* OH-terminated α-cristobalite SiO$_{2}$(101) with 4.9 OH nm⁻² as single silanols, reaction O-H* + BH3 → O-BH2* + H2 (first ligand exchange), slab area 1.63 nm² per cell: transition-state theory on rev-vdW-DF2//r2SCAN+rVV10 (remark: r2SCAN+rVV10 missed its lab check on barriers) log_10 r for barrier crossing from the gas phase (r in s⁻¹ per unoccupied site, p = 1 Torr, T = 100 °C) 1.5, log_10 r for barrier crossing from the gas phase (r in s⁻¹ per unoccupied site, p = 1 Torr, T = 200 °C) 1.4, log_10 r for barrier crossing from the gas phase (r in s⁻¹ per unoccupied site, p = 1 Torr, T = 300 °C) 1.3, log_10 r for barrier crossing from the gas phase (r in s⁻¹ per unoccupied site, p = 1 Torr, T = 400 °C) 1.2, base-10 logarithm of the forward reaction rate constant (s⁻¹) from the adsorbed complex at 100 °C 2.2, base-10 logarithm of the forward reaction rate constant (s⁻¹) from the adsorbed complex at 200 °C 4.2
* H-saturated 3C-SiC(001) (2×1) surface, reaction SiH2Cl2(g) + H* → SiH2Cl* + HCl(g) (exchange with a surface group; the two bonds swap partners) at a surface Si atom, periodic surface cell, 1.52 nm²: transition-state theory on ωB97M-V//r2SCAN+rVV10 (remark: not checked against measurements) lg(r/s⁻¹) per free surface site, gas → TS, 1 Torr, 1100 °C -6.9, lg(r/s⁻¹) per free surface site, gas → TS, 1 Torr, 1350 °C -5.3, lg(r/s⁻¹) per free surface site, gas → TS, 1 Torr, 1600 °C -4.2, log10 of the surface reaction rate constant in s⁻¹, starting from the adsorbed state, at 1100 °C 2.2
* bare InAs(110), reaction Zn(CH3)2(g) → ZnCH3* + CH3* (dissociative adsorption; ZnCH3 goes to the As atom and CH3 to the In atom) at two bonded surface atoms (bare In and bare As), periodic surface cell, 1.57 nm²: transition-state theory on r2SCAN+rVV10 (remark: this method missed its lab check on barriers) lg(r/s⁻¹) per free surface site, gas → TS, 1 Torr, 400 °C 4.3, lg(r/s⁻¹) per free surface site, gas → TS, 1 Torr, 550 °C 3.9, lg(r/s⁻¹) per free surface site, gas → TS, 1 Torr, 700 °C 3.7, log10 of the surface reaction rate constant in s⁻¹, starting from the adsorbed state, at 400 °C 9.4, log10 of the surface reaction rate constant in s⁻¹, starting from the adsorbed state, at 550 °C 10.0, log10 of the surface reaction rate constant in s⁻¹, starting from the adsorbed state, at 700 °C 10.4
* Ge(111) with a monolayer of H (one on each outermost Ge atom), etch step (*Ge)GeBr3 + H2O(g) → *GeH + GeBr3(OH)(g) (H2O breaking the last Ge-Ge back bond), supercell cross-section 1.25 nm²: transition-state theory on rev-vdW-DF2//r2SCAN+rVV10 (remark: r2SCAN+rVV10 missed its lab check on barriers; a barrierless path may exist; a lower path may exist) common logarithm of the rate in s⁻¹ per empty site for crossing the barrier from the gas at 1 Torr and 25 °C -28.0, common logarithm of the rate in s⁻¹ per empty site for crossing the barrier from the gas at 1 Torr and 250 °C -15.0, common logarithm of the rate in s⁻¹ per empty site for crossing the barrier from the gas at 1 Torr and 600 °C -7.9, log10 k (k in s⁻¹, reaction from the adsorbed state, 25 °C) -22.9, log10 k (k in s⁻¹, reaction from the adsorbed state, 250 °C) -8.5
* adsorbate-free Ge(001)-(2×1), reaction SiH3Cl(g) → SiH2Cl* + H* (dissociative adsorption; SiH2Cl goes to the Sn atom and H to the Ge atom) at neighbouring atoms of two dimers in one row (bare Ge and bare Sn), periodic surface cell, 2.56 nm²: transition-state theory on r2SCAN+rVV10 (remark: this method missed its lab check on barriers) lg(r/s⁻¹) per free surface site, gas → TS, 1 Torr, 300 °C -0.8, lg(r/s⁻¹) per free surface site, gas → TS, 1 Torr, 400 °C -0.5, lg(r/s⁻¹) per free surface site, gas → TS, 1 Torr, 500 °C -0.2, log10 of the surface reaction rate constant in s⁻¹, starting from the adsorbed state, at 300 °C 6.4, log10 of the surface reaction rate constant in s⁻¹, starting from the adsorbed state, at 400 °C 7.1, log10 of the surface reaction rate constant in s⁻¹, starting from the adsorbed state, at 500 °C 7.7
* bixbyite In$_{2}$O$_{3}$(111) ALD starting surface with 3.4 bridging hydroxyls (OH) per nm², reaction O-SnMe3* + H2O → O-SnMe2(OH)* + CH4 (co-reactant's ligand exchange; following O-H* + SnMe4 → O-SnMe3* + CH4; the grafted Sn is bonded to one O of the surface), periodic surface cell, 1.78 nm²: transition-state theory on HSE06-D3(BJ)//r2SCAN+rVV10 (remark: r2SCAN+rVV10 missed its lab check on barriers; a higher saddle may lie on the way; the barrier may be largely the molecule's release from another site) lg(r/s⁻¹) per free surface site, gas → TS, 1 Torr, 200 °C -6.3, lg(r/s⁻¹) per free surface site, gas → TS, 1 Torr, 300 °C -5.1, lg(r/s⁻¹) per free surface site, gas → TS, 1 Torr, 400 °C -4.2, log10 of the surface reaction rate constant in s⁻¹, starting from the adsorbed state, at 100 °C -9.7, log10 of the surface reaction rate constant in s⁻¹, starting from the adsorbed state, at 200 °C -5.1, log10 of the surface reaction rate constant in s⁻¹, starting from the adsorbed state, at 300 °C -2.1
* bare GaAs(110), reaction AsH3(g) → AsH2* + H* (dissociative adsorption; AsH2 goes to the Ga atom and H to the P atom) at two bonded surface atoms (bare Ga and bare P), periodic surface cell, 1.35 nm²: transition-state theory on HSE06-D3(BJ)//r2SCAN+rVV10 (remark: r2SCAN+rVV10 missed its lab check on barriers; the saddle may be that of another motion) lg(r/s⁻¹) per free surface site, gas → TS, 1 Torr, 400 °C 0.5, lg(r/s⁻¹) per free surface site, gas → TS, 1 Torr, 550 °C 0.8, lg(r/s⁻¹) per free surface site, gas → TS, 1 Torr, 700 °C 1.0, log10 k$_{int}$ (k$_{int}$ in s⁻¹, from an intermediate) at 400 °C 4.3, log10 k$_{int}$ (k$_{int}$ in s⁻¹, from an intermediate) at 550 °C 5.7, log10 k$_{int}$ (k$_{int}$ in s⁻¹, from an intermediate) at 700 °C 6.7
* bare InSb(110), reaction Ga(CH3)3(g) → Ga(CH3)2* + CH3* (dissociative adsorption; Ga(CH3)2 goes to the Sb atom and CH3 to the In atom) at two bonded surface atoms (bare In and bare Sb), periodic surface cell, 1.80 nm²: transition-state theory on rev-vdW-DF2//r2SCAN+rVV10 (remark: r2SCAN+rVV10 missed its lab check on barriers) lg(r/s⁻¹) per free surface site, gas → TS, 1 Torr, 300 °C 0.8, lg(r/s⁻¹) per free surface site, gas → TS, 1 Torr, 400 °C 0.6, lg(r/s⁻¹) per free surface site, gas → TS, 1 Torr, 500 °C 0.5, log10 of the surface reaction rate constant in s⁻¹, starting from the adsorbed state, at 300 °C 9.4, log10 of the surface reaction rate constant in s⁻¹, starting from the adsorbed state, at 400 °C 9.8, log10 of the surface reaction rate constant in s⁻¹, starting from the adsorbed state, at 500 °C 10.1
* clean In$_{0.5}$Ga$_{0.5}$As(110), etch step *InCl2 + Cl2(g) → *InCl2-Cl + Cl (on 1 As and 1 In), where Cl is shared with In (Cl2 splitting its Cl-Cl bond; once the site has reacted with 2 Cl2), 1.46 nm^2 surface supercell: transition-state theory on RPBE//r2SCAN+rVV10 (remark: not checked against measurements; a barrierless path may exist; a lower path may exist; a surface atom is also pulled from its site; the alloy is an ordered stand-in; the saddle may be that of another motion) log10 of the pseudo-first-order rate constant in s⁻¹ per free site, from the gas at 1 Torr and 600 °C 0.4
* 6-coordinate surface site on α-AlF$_{3}$(01$\bar{1}$2), ligand transfer F* + HBr → Br* + HF, which hands Br to a top Al atom (originally bonded to 6 F), 1.92 nm^2 surface supercell: transition-state theory on RPBE//r2SCAN+rVV10 (remark: r2SCAN+rVV10 missed its lab check on barriers; a higher saddle may lie on the way; a lower path may exist) log10 of the pseudo-first-order rate constant in s⁻¹ per free site, from the gas at 1 Torr and 150 °C -9.0, log10 of the pseudo-first-order rate constant in s⁻¹ per free site, from the gas at 1 Torr and 250 °C -6.9, log10 of the pseudo-first-order rate constant in s⁻¹ per free site, from the gas at 1 Torr and 350 °C -5.4, log10 of the surface reaction rate constant in s⁻¹ at 150 °C, from the adsorbed state -0.6, log10 of the surface reaction rate constant in s⁻¹ at 250 °C, from the adsorbed state 2.0, log10 of the surface reaction rate constant in s⁻¹ at 350 °C, from the adsorbed state 3.8
* β-ZrF4(100) with one added ZrF4 unit, ligand transfer F* + SiCl3(CH3) → Cl* + SiFCl2(CH3), which hands Cl to the added Zr atom (originally bonded to 6 F), 1.54 nm² cell: transition-state theory on HSE06-D3(BJ)//r2SCAN+rVV10 (remark: r2SCAN+rVV10 missed its lab check on barriers) log10 of the pseudo-first-order rate constant in s⁻¹ per free site, from the gas at 1 Torr and 150 °C -2.5, log10 of the pseudo-first-order rate constant in s⁻¹ per free site, from the gas at 1 Torr and 250 °C -2.0, log10 of the pseudo-first-order rate constant in s⁻¹ per free site, from the gas at 1 Torr and 350 °C -1.7, log10 of the surface reaction rate constant in s⁻¹ at 150 °C, from the adsorbed state 3.4, log10 of the surface reaction rate constant in s⁻¹ at 250 °C, from the adsorbed state 5.0, log10 of the surface reaction rate constant in s⁻¹ at 350 °C, from the adsorbed state 6.1
* diamond(111), with one H on each top C atom, etch step (*C)3CH + HF(g) → (*C)3CF + H2(g) (HF replacing H), 0.88 nm² cell: transition-state theory on HSE06-D3(BJ)//r2SCAN+rVV10 with a CCSD(T) cluster correction (remark: r2SCAN+rVV10 missed its lab check on barriers) common logarithm of the rate in s⁻¹ per empty site for crossing the barrier from the gas at 1 Torr and 25 °C -61.5, common logarithm of the rate in s⁻¹ per empty site for crossing the barrier from the gas at 1 Torr and 250 °C -33.3, common logarithm of the rate in s⁻¹ per empty site for crossing the barrier from the gas at 1 Torr and 600 °C -18.1
* a-HfO$_{2}$ (6.7 OH/nm²), reaction O-TiCl3* + H2O → O-TiCl2(OH)* + HCl (co-reactant's ligand exchange; following O-H* + TiCl4 → O-TiCl3* + HCl; the grafted Ti is bonded to one O and one OH of the surface), slab area 1.19 nm² per cell: transition-state theory on RPBE//r2SCAN+rVV10 (remark: r2SCAN+rVV10 missed its lab check on barriers; one patch of a glass that a learned potential made) log_10 r for barrier crossing from the gas phase (r in s⁻¹ per unoccupied site, p = 1 Torr, T = 100 °C) -1.6, log_10 r for barrier crossing from the gas phase (r in s⁻¹ per unoccupied site, p = 1 Torr, T = 200 °C) -0.8, log_10 r for barrier crossing from the gas phase (r in s⁻¹ per unoccupied site, p = 1 Torr, T = 300 °C) -0.3, log_10 r for barrier crossing from the gas phase (r in s⁻¹ per unoccupied site, p = 1 Torr, T = 400 °C) 0.1, base-10 logarithm of the forward reaction rate constant (s⁻¹) from the adsorbed complex at 100 °C 6.9
* GaAs (001) (beta2(2x4) reconstruction, otherwise clean), reaction AsH3(g) + Cl* → AsH2* + HCl(g) (exchange with a surface group; the molecule's H atom bonds to the surface group's Cl atom, and the rest of the molecule stays on the surface) at a surface Ga atom at the trench's edge, neighbouring As site occupied by H, cell area 2.55 nm²: transition-state theory on RPBE//r2SCAN+rVV10 (remark: not checked against measurements) lg(r/s⁻¹) per free surface site, gas → TS, 1 Torr, 400 °C -8.4, lg(r/s⁻¹) per free surface site, gas → TS, 1 Torr, 550 °C -6.2, lg(r/s⁻¹) per free surface site, gas → TS, 1 Torr, 700 °C -4.7
* a-Si$_{3}$N$_{4}$ surface at coverages of 4.3 nm⁻² for NH$_{2}$ and 4.3 nm⁻² for NH, etch step (*N)2(*NH)Si(NH2) + HF(g) → (*N)(*NH)SiF(NH2) + *NH (HF breaking the Si-N back bond (to *N), with a neighbouring group of the surface as the proton's relay), initial coordination shell of the reacting Si: 4 N at 1.71, 1.71, 1.81 and 1.85 Å, scissile bond 1.85 Å, supercell area 1.16 nm²: transition-state theory on r2SCAN+rVV10 (remark: this method missed its lab check on barriers; a higher saddle may lie on the way; its edge-sharing tetrahedra may be unusually reactive; one patch of a glass that a learned potential made; one site of one small amorphous model; the saddle covers only a later part of the step; the surface is metastable, as it has a lower form) common logarithm of the rate in s⁻¹ per empty site for crossing the barrier from the gas at 1 Torr and 250 °C 1.0, common logarithm of the rate in s⁻¹ per empty site for crossing the barrier from the gas at 1 Torr and 600 °C 1.2, lg k, k in s⁻¹, from an intermediate at 25 °C -2.2, lg k, k in s⁻¹, from an intermediate at 250 °C 4.3, lg k, k in s⁻¹, from an intermediate at 600 °C 7.8
* rutile-structured GeO$_{2}$ (110) surface without adsorbates, etch step Br2(g) → Br (on 1 Ge) + Br (on 1 O) (Br2 breaking its Br-Br bond), supercell cross-section 1.07 nm²: transition-state theory on HSE06-D3(BJ)//r2SCAN+rVV10 (remark: not checked against measurements; may be too low, as electrons may enter the slab's coarsely sampled conduction band; sensitive to the slab's thickness) common logarithm of the rate in s⁻¹ per empty site for crossing the barrier from the gas at 1 Torr and 250 °C -3.6, common logarithm of the rate in s⁻¹ per empty site for crossing the barrier from the gas at 1 Torr and 600 °C -1.4, log10 k (k in s⁻¹, reaction from the adsorbed state, 25 °C) -8.6, log10 k (k in s⁻¹, reaction from the adsorbed state, 250 °C) 0.2, log10 k (k in s⁻¹, reaction from the adsorbed state, 600 °C) 5.0
* Si(111) with a monolayer of H (one on each outermost Si atom), etch step (*Si)GeBr3 + HBr(g) → *SiH + GeBr4(g) (HBr breaking the last Ge-Si back bond), supercell cross-section 1.15 nm²: transition-state theory on RPBE//r2SCAN+rVV10 (remark: r2SCAN+rVV10 missed its lab check on barriers; this method's largest rise lies between other states) common logarithm of the rate in s⁻¹ per empty site for crossing the barrier from the gas at 1 Torr and 25 °C -26.7, common logarithm of the rate in s⁻¹ per empty site for crossing the barrier from the gas at 1 Torr and 250 °C -14.0, common logarithm of the rate in s⁻¹ per empty site for crossing the barrier from the gas at 1 Torr and 600 °C -7.1
* clean GaSb(110) surface, etch step *SbH + HF(g) → F (on 1 Ga) + *SbH-H (HF splitting its H-F bond; once the site has reacted with 1 HF), supercell cross-section 1.58 nm²: transition-state theory on r2SCAN+rVV10 (remark: not checked against measurements) common logarithm of the rate in s⁻¹ per empty site for crossing the barrier from the gas at 1 Torr and 250 °C 0.6, common logarithm of the rate in s⁻¹ per empty site for crossing the barrier from the gas at 1 Torr and 600 °C 1.6, log10 k (k in s⁻¹, reaction from the adsorbed state, 25 °C) -2.2, log10 k (k in s⁻¹, reaction from the adsorbed state, 250 °C) 4.4, log10 k (k in s⁻¹, reaction from the adsorbed state, 600 °C) 8.0
* clean InP(110), etch step PF3(g) → F (on 1 In) + PF2 (on 1 P) (PF3 breaking its P-F bond), 1.47 nm^2 surface supercell: transition-state theory on RPBE//r2SCAN+rVV10 (remark: not checked against measurements; the saddle may be that of another motion) log10 of the pseudo-first-order rate constant in s⁻¹ per free site, from the gas at 1 Torr and 25 °C -10.8, log10 of the pseudo-first-order rate constant in s⁻¹ per free site, from the gas at 1 Torr and 250 °C -5.5, log10 of the pseudo-first-order rate constant in s⁻¹ per free site, from the gas at 1 Torr and 600 °C -2.5
* HfF$_{4}$ (100) surface, ligand transfer F* + SiI4 → I* + SiFI3, which hands I to a top Hf atom (originally bonded to 6 F), 1.52 nm^2 surface supercell: transition-state theory on HSE06-D3(BJ)//r2SCAN+rVV10 (remark: r2SCAN+rVV10 missed its lab check on barriers) log10 of the pseudo-first-order rate constant in s⁻¹ per free site, from the gas at 1 Torr and 150 °C -3.9, log10 of the pseudo-first-order rate constant in s⁻¹ per free site, from the gas at 1 Torr and 250 °C -3.4, log10 of the pseudo-first-order rate constant in s⁻¹ per free site, from the gas at 1 Torr and 350 °C -2.9, log10 of the surface reaction rate constant in s⁻¹ at 150 °C, from the adsorbed state 0.4, log10 of the surface reaction rate constant in s⁻¹ at 250 °C, from the adsorbed state 2.6, log10 of the surface reaction rate constant in s⁻¹ at 350 °C, from the adsorbed state 4.1
* amorphous Al$_{2}$O$_{3}$ with a surface F coverage of 7.2 nm⁻², etch step HCl(g) → Cl (on 1 Al) + H (on 1 O), with the surface's O-Al and O-Al parted (HCl splitting its H-Cl bond, starting over Al and O), supercell cross-section 1.11 nm²: transition-state theory on rev-vdW-DF2//r2SCAN+rVV10 (remark: not checked against measurements; a lower path may exist; a surface atom is also pulled from its site; one patch of a glass that a learned potential made; the surface is metastable, as it has a lower form) common logarithm of the rate in s⁻¹ per empty site for crossing the barrier from the gas at 1 Torr and 250 °C 4.9, common logarithm of the rate in s⁻¹ per empty site for crossing the barrier from the gas at 1 Torr and 600 °C 4.1, log10 k (k in s⁻¹, reaction from the adsorbed state, 25 °C) 6.8, log10 k (k in s⁻¹, reaction from the adsorbed state, 250 °C) 9.5, log10 k (k in s⁻¹, reaction from the adsorbed state, 600 °C) 10.9
* clean AlAs(001)-c(4×4)β, reaction AsH3(g) → AsH2* + H* (dissociative adsorption) at the two atoms of one dimer (bare As and bare As), centrally placed dimer of its block, 1.28 nm² slab cell: transition-state theory on RPBE//r2SCAN+rVV10 (remark: r2SCAN+rVV10 missed its lab check on barriers) log_10 r for barrier crossing from the gas phase (r in s⁻¹ per unoccupied site, p = 1 Torr, T = 400 °C) -9.8, log_10 r for barrier crossing from the gas phase (r in s⁻¹ per unoccupied site, p = 1 Torr, T = 550 °C) -7.3, log_10 r for barrier crossing from the gas phase (r in s⁻¹ per unoccupied site, p = 1 Torr, T = 700 °C) -5.5
* pristine monoclinic WO$_{3}$(001), etch step CH3Cl(g) → CH3 (on 1 O) + Cl (on 1 W) (CH3Cl breaking its C-Cl bond), 1.08 nm^2 surface supercell: transition-state theory on rev-vdW-DF2//r2SCAN+rVV10 (remark: not checked against measurements) log10 of the pseudo-first-order rate constant in s⁻¹ per free site, from the gas at 1 Torr and 25 °C -17.9
* bare amorphous InGaZnO4, etch step NF3(g) → F (on 2 Zn) + NF2 (on 1 O) (NF3 breaking its N-F bond), 1.16 nm² cell: transition-state theory on rev-vdW-DF2//r2SCAN+rVV10 (remark: not checked against measurements; one patch of a glass that a learned potential made) common logarithm of the rate in s⁻¹ per empty site for crossing the barrier from the gas at 1 Torr and 25 °C 3.6, common logarithm of the rate in s⁻¹ per empty site for crossing the barrier from the gas at 1 Torr and 250 °C 2.8, common logarithm of the rate in s⁻¹ per empty site for crossing the barrier from the gas at 1 Torr and 600 °C 2.6, log10 k (k in s⁻¹, reaction from the adsorbed state, 25 °C) 9.9, log10 k (k in s⁻¹, reaction from the adsorbed state, 250 °C) 11.0, log10 k (k in s⁻¹, reaction from the adsorbed state, 600 °C) 11.6